Calculated properties

A freestanding sheet of WMo3O12 (+1% in-plane uniaxial strain perpendicular to the shortest lattice vector) was studied in DFT (PBEsol) (remark: doubtful), where its IP equals 8.06 eV.

A freestanding sheet of lead(II) oxide (-0.5% in-plane biaxial strain) was studied in AM05, where its IP equals 4.21 eV.

A freestanding sheet of Zn2NBr was studied in HSE06@PBE (remark: doubtful), where its IP equals 5.24 eV.

A freestanding sheet of HfZrSiGeTe8 (uniaxially strained by -1% along a shortest lattice vector) was studied in revPBE (remark: doubtful), where its IP equals 4.56 eV.